Computed values

Within a calculation of effective masses (r2SCAN on HSE06's structure, without spin-orbit coupling), Sn3Zn14Mg4PbTe2O32 (space group C2) is found to have a depth of the highest opposite-spin valence state below the valence band maximum of 0.00 eV. CdK2O2 (space group Pbcn) was studied in r2SCAN, where its magnetic moment equals 0.00 Bohr magnetons per atom. Within r2SCAN, Al27Pt9Y4(001) (space group C2/m) is found to have a surface formation energy of 1.03 J m⁻². SnSb2I2 (space group P-3m1) was studied in HSE06, where its calculated minimum direct band gap equals 1.02 eV.